Simulation summary

Q: What does GGA-PBEsol give for a single Mn adatom on Cu(100) under 3% of biaxial tension (remark: the same calculation in r2SCAN+rVV10 missed its lab check on metal adatoms)?
A: The adatom adsorption energy E_ads (gas-phase atom as zero, negative if bound) is -3.106 eV.

Q: What does binary-encounter-Bethe (BEB) theory on G0W0 levels//ωB97X-D3(BJ) give for gaseous SiH3Ph (name: phenylsilane) (remark: not checked against measurements)?
A: The Maxwellian-averaged ionization rate coefficient at an electron temperature of 2 eV is 5.5e-16 m³/s, the Maxwellian-averaged ionization rate coefficient at an electron temperature of 3 eV is 4.3e-15 m³/s, the Maxwellian-averaged ionization rate coefficient at an electron temperature of 5 eV is 2.7e-14 m³/s and the Maxwellian-averaged ionization rate coefficient at an electron temperature of 10 eV is 1.3e-13 m³/s.